Computed values

tetragonal Sr14CaMg (space group P4/mmm), neutral Sr vacancy (V_Sr) (site 2 of 5), vs. pure elements, 32 atoms/cell by hybrid DFT (HSE06) (remark: doubtful: it includes the strain energy of another functional's geometry) -> defect formation enthalpy ΔH_f 0.97 eV
YbF3, thin film exposing the (010) face, ≈10 Å thick, F → H substitution at the outermost F sites by DFT (PBEsol) (remark: doubtful) -> computed band gap 0.00 eV
tetragonal MnFeNi14 (space group P4/mmm) by DFT (PBEsol) -> a-axis lattice constant 4.918 Å, unit-cell edge length c 6.970 Å
Ti2V4MoWSi4 (space group Cm) by hybrid DFT (HSE06) -> density of electronic states g(E) within roughly 0.4 eV on either side of the Fermi level 0.467 states/eV per atom, energy of mixing ΔE_mix (reference states: TiV2WSi2 and TiV2MoSi2, both in space group Amm2) 0.240 meV/atom
monoclinic BiSb5SeTe8 (space group Cm), nanosheet, layer count 1 by HSE06+D3 -> computed band gap 1.07 eV
CdO, thin film exposing the (101) face, ≈10 Å thick, Cd → Mg substitution at the outermost Cd sites by DFT (r2SCAN) -> CBM depth below vacuum 4.16 eV
Pd2InO4 (space group I41/a), neutral In vacancy, 28-atom cell by mBEEF -> density of electronic states g(E) within roughly 0.4 eV on either side of the Fermi level 0.569 states/eV per atom
Ca2Ir2In, thin film exposing the (100) face, thickness ≈ 10 Å, indices referred to the ordered cell by GAM -> work function Φ 3.02 eV